- CoSi2 [I4/mmm], at 4 GPa: WC (remark: doubtful: it includes the strain energy of another functional's geometry) enthalpy relative to the P-3m1 phase 57.55 meV per atom